Simulation summary

Calculations on a (10-10)-oriented surface of Rh6Sn3B2Bi2 in P-62m, #189 with r2SCAN yield a surface energy of 0.87 J/m2.
With r2SCAN, we obtain for the (041) surface of NdMg4Ga2 in Cmmm a surface energy of 0.96 J/m2.
Calculations on the (51-2) surface of AgMgGaTe3 in Cm with r2SCAN+rVV10 yield a surface energy of 0.41 J/m2.
Calculations on ZnSb2O4 in P42/mbc, #135 with phonons at Γ and the response to a field (r2SCAN) yield a static permittivity, as AMSET was given it of 10.9 and a polar phonon's effective energy of 45 meV.
Calculations on Cu6MoO8 in Pm-3 with r2SCAN yield a bulk modulus of 168 GPa.
Calculations on ordered MgSe0.2S0.8 in I4/mmm, #139 with Boltzmann equation in r2SCAN yield a share of the lattice thermal conductivity that is tunnelling between modes at 300 K by the Boltzmann equation in r2SCAN of 6.15 %, a ratio of the best direction's lattice thermal conductivity to the worst's at 300 K by the Boltzmann equation in r2SCAN of 1.45, a lattice thermal conductivity in its worst direction at 300 K by the Boltzmann equation in r2SCAN of 5.76 W/(m K), a mean width of the phonons, as a share of their frequency, at 300 K by the Boltzmann equation in r2SCAN of 2.12 % and a mean lattice thermal conductivity at 300 K by the Boltzmann equation in r2SCAN of 7.50 W/(m K).
Calculations on zinc beryllium oxide (ZnBeO2) in Pna21, #33 with r2SCAN yield a lattice thermal conductivity in its best direction at 300 K by the Boltzmann equation in r2SCAN of 24.92 W/(m K).
Calculations on β-BaB4O7 with r2SCAN yield a net moment of 0.00 μB/atom.